First-principles data

Hf2ZrNbO8 (Pmm2), -1% uniaxial strain along [100] by PET-OMAD-S (machine-learned potential) → strain-induced change in total energy 0.919 meV per atom, uniaxial stress (tension positive) -2.681 GPa
GeBi2Te4 (R-3m), -3% biaxial strain in the (0001) plane, other dimensions held by GFN1-xTB (tight binding) → strain-induced change in total energy 25.98 meV per atom, avg. in-plane stress (+ = tension) -5.396 GPa
CaCdCl4, 2D slab, +3% uniaxial strain in its plane, at right angles to a shortest lattice vector by RPBE → strain-induced change in total energy 2.231 meV per atom, uniaxial membrane stress (negative in compression) 0.598 N/m
CdSn2O3 (C2/m), +2.4% uniaxial strain along [010], other dimensions held by PET-OMAD-S (machine-learned potential) → strain-induced change in total energy 4.718 meV per atom, uniaxial stress (tension positive) 3.513 GPa
PbB2GeO6 (R-3), +3% biaxial strain in the (0001) plane, other dimensions held by SevenNet-0 (machine-learned potential) → strain-induced change in total energy 20.17 meV per atom, avg. in-plane stress (+ = tension) 8.905 GPa
hunchunite (Au2Pb), +2.4% biaxial strain in the (110) plane by WC (remark: doubtful) → strain-induced change in total energy 9.270 meV per atom
ordered Hf0.25Ti0.75N (Cmmm), -1% biaxial strain in the (001) plane by GFN1-xTB (tight binding) → strain-induced change in total energy 2.059 meV per atom, avg. in-plane stress (+ = tension) -4.098 GPa
Zr2Se3S (Cm), +1% biaxial strain in the (100) plane by PET-OMat-S+D3(BJ) (machine-learned potential) → strain-induced change in total energy 1.882 meV per atom, avg. in-plane stress (+ = tension) 1.243 GPa
Pt2Ni2SiGe3 (Pm), +3.6% uniaxial strain along [010], other dimensions held by PET-OMat-S (machine-learned potential) → strain-induced change in total energy 9.516 meV per atom, uniaxial stress (tension positive) 5.495 GPa
GaBNP (P-6m2), -1% biaxial strain in the (0001) plane by PET-OMat-S+D3(BJ) (machine-learned potential) → strain-induced change in total energy 5.637 meV per atom, avg. in-plane stress (+ = tension) -5.887 GPa
GeSi2O6 (C2), +2.4% uniaxial strain along [100] by DFT (PBEsol) → strain-induced change in total energy 1.293 meV per atom, uniaxial stress (tension positive) 1.406 GPa
AuI (P42/ncm), +4.5% biaxial strain in the (001) plane, other dimensions held by DFT-LDA → strain-induced change in total energy 16.85 meV per atom, avg. in-plane stress (+ = tension) 1.724 GPa
MgZn5O6 (P3m1), +0.8% biaxial strain in the (10-10) plane by DFT (PBE) → strain-induced change in total energy 0.833 meV per atom, avg. in-plane stress (+ = tension) 1.429 GPa
YCuTe2 (P3m1), +1.2% biaxial strain in the (10-10) plane by DFT (PBEsol) → strain-induced change in total energy 2.265 meV per atom, avg. in-plane stress (+ = tension) 1.139 GPa
NbSSe, sheet, +1.5% uniaxial strain in its plane, at right angles to a shortest lattice vector, other dimensions held by PET-MAD-S 1.6 (machine-learned potential) → strain-induced change in total energy 1.589 meV per atom, uniaxial membrane stress (negative in compression) 1.006 N/m
CuPt-ordered Ga0.5Al0.5As, +3.6% biaxial strain in the (0001) plane by DFT (PBE) → strain-induced change in total energy 25.88 meV per atom, avg. in-plane stress (+ = tension) 4.609 GPa